Simulation summary

| Compound | Symmetry | Case | Functional | Result | experiment |
|---|---|---|---|---|---|
| Pd3NdH4 | Cmm2 | - | r²SCAN+rVV10 | ρ 9.00 g/cm³; energy relative to competing phases 10 meV per atom; density of states at the Fermi level 0.02 per eV per atom | - |
| SnPdGe | Pmn21 | - | DFT-PBEsol | ρ 8.36 g/cm³; density of states at the Fermi level 0.39 per eV per atom | - |
| FeMnZr | P-4m2 | - | DFT (r2SCAN) | ρ 7.25 g/cm³; energy relative to competing phases 32 meV per atom; cohesive energy 4.68 eV atom⁻¹; density of states at the Fermi level 0.59 per eV per atom | - |
| CaBa3H7 | Cmcm | - | DFT (r2SCAN) | ρ 3.38 g/cm³; energy relative to competing phases 53 meV per atom; cohesive energy 2.80 eV atom⁻¹; density of states at the Fermi level 0.29 per eV per atom | - |
| rock-salt TaC | - | spin polarization neglected | DFT (r2SCAN) | ρ 14.43 g/cm³; cohesive energy 8.47 eV atom⁻¹; density of states at the Fermi level 0.299 per eV per atom | TaC (Fm-3m): density 14.48 g/cm³ (theoretical density); TaC (NaCl type, Fm-3m): cohesive energy 8.49 eV per atom |
| W5RuCd | P4/nmm | - | DFT (r2SCAN) | ρ 16.57 g/cm³; cohesive energy 6.73 eV atom⁻¹; density of states at the Fermi level 0.298 per eV per atom | - |
| Ta11CrN12 | P-62m | - | DFT (r2SCAN) | ρ 13.61 g/cm³; energy relative to competing phases 39 meV per atom; cohesive energy 7.46 eV atom⁻¹; density of states at the Fermi level 0.16 per eV per atom | - |
| Sr2GeO3 | P21/c | - | DFT (r2SCAN) | ρ 4.85 g/cm³; energy relative to competing phases 75 meV per atom; cohesive energy 5.18 eV atom⁻¹ | - |
| Sn3O2 | P21/c | - | r²SCAN+rVV10 | ρ 6.63 g/cm³; energy relative to competing phases 63 meV per atom; cohesive energy 4.33 eV atom⁻¹; density of states at the Fermi level 0.18 per eV per atom | - |
| Nb2SeS2 | P1 | - | r²SCAN+rVV10 | ρ 5.71 g/cm³; energy relative to competing phases 58 meV per atom; cohesive energy 5.68 eV atom⁻¹ | - |
| Mo2InN3 | P-6m2 | - | r²SCAN+rVV10 | ρ 8.23 g/cm³; energy relative to competing phases -9 meV per atom; cohesive energy 5.36 eV atom⁻¹; density of states at the Fermi level 0.18 per eV per atom | - |
| NiMo5P2 | P-4 | - | r²SCAN+rVV10 | ρ 9.04 g/cm³; energy relative to competing phases 27 meV per atom; cohesive energy 5.64 eV atom⁻¹; density of states at the Fermi level 0.63 per eV per atom | - |
| Pt2NiScLa2C4 | P21/c | - | DFT (r2SCAN) | ρ 8.55 g/cm³; energy relative to competing phases 94 meV per atom; cohesive energy 6.41 eV atom⁻¹; density of states at the Fermi level 0.27 per eV per atom | - |
| AlRu3Sb4 | P-4n2 | - | r²SCAN+rVV10 | ρ 8.99 g/cm³; energy relative to competing phases 397 meV per atom; cohesive energy 4.38 eV atom⁻¹; density of states at the Fermi level 0.56 per eV per atom | - |
| Al2MnLu | Cmcm | - | DFT (r2SCAN) | ρ 6.44 g/cm³; energy relative to competing phases 64 meV per atom; cohesive energy 4.07 eV atom⁻¹; density of states at the Fermi level 0.48 per eV per atom | - |
| Mg3La2N4 | R-3m | - | DFT (r2SCAN) | ρ 4.90 g/cm³; energy relative to competing phases 71 meV per atom; cohesive energy 4.69 eV atom⁻¹ | - |
| AlLuO2F2 | C2/c | - | DFT (r2SCAN) | ρ 7.00 g/cm³; energy relative to competing phases 71 meV per atom; cohesive energy 6.38 eV atom⁻¹ | - |
| SrPtF6 | R-3m | - | DFT (r2SCAN) | ρ 6.19 g/cm³; energy relative to competing phases 9 meV per atom; cohesive energy 4.22 eV atom⁻¹ | - |
| Ge2ReO6 | P-31m | - | DFT (r2SCAN) | ρ 8.00 g/cm³; energy relative to competing phases 110 meV per atom; cohesive energy 5.24 eV atom⁻¹ | - |
| InMg3N3 | P21/c | - | DFT (r2SCAN) | ρ 4.07 g/cm³; energy relative to competing phases 48 meV per atom; cohesive energy 3.77 eV atom⁻¹ | - |
| CaAuSb | P63mc | - | r²SCAN+rVV10 | ρ 8.15 g/cm³; energy relative to competing phases -112 meV per atom; cohesive energy 3.85 eV atom⁻¹; density of states at the Fermi level 0.02 per eV per atom | - |
| MgLa2Si2 | P4/mbm | spin polarization neglected | DFT (r2SCAN) | ρ 4.67 g/cm³; cohesive energy 4.51 eV atom⁻¹; density of states at the Fermi level 0.367 per eV per atom | - |
| Al3CO2 | P3 | - | r²SCAN+rVV10 | ρ 3.32 g/cm³; energy relative to competing phases 130 meV per atom; cohesive energy 5.94 eV atom⁻¹; density of states at the Fermi level 0.06 per eV per atom | - |
| ZnK2Te2 | Ibam | - | r²SCAN+rVV10 | ρ 3.81 g/cm³; energy relative to competing phases -51 meV per atom; cohesive energy 2.74 eV atom⁻¹ | - |
| AlFeO3 | C2/m | - | r²SCAN+U | ρ 4.30 g/cm³; energy relative to competing phases 63 meV per atom | - |
| Ge2Se5 | C2221 | - | r²SCAN+rVV10 | ρ 4.59 g/cm³; energy relative to competing phases 23 meV per atom; cohesive energy 3.33 eV atom⁻¹ | - |
| YSAG (Al3Sc2Y3O12) | - | - | DFT (r2SCAN) | ρ 4.46 g/cm³; energy relative to competing phases -14 meV per atom; cohesive energy 6.97 eV atom⁻¹ | - |
| TcCr2O6 | P-31m | - | r²SCANh | ρ 5.67 g/cm³; energy relative to competing phases 76 meV per atom | - |
| CoFe3N | P4/mmm | - | DFT (r2SCAN) | ρ 7.45 g/cm³; energy relative to competing phases 118 meV per atom; cohesive energy 4.74 eV atom⁻¹; density of states at the Fermi level 0.66 per eV per atom | - |
| ZrGdO4 | P-1 | - | DFT (r2SCAN) | ρ 7.01 g/cm³; energy relative to competing phases 88 meV per atom; cohesive energy 6.88 eV atom⁻¹ | - |
| Ni3Ga2Ge | Imma | - | DFT (r2SCAN) | ρ 7.77 g/cm³; energy relative to competing phases -12 meV per atom; cohesive energy 4.29 eV atom⁻¹; density of states at the Fermi level 0.48 per eV per atom | - |
| NbAl3O6 | P63/mmc | - | DFT (r2SCAN) | ρ 4.53 g/cm³; energy relative to competing phases 58 meV per atom; cohesive energy 6.50 eV atom⁻¹ | - |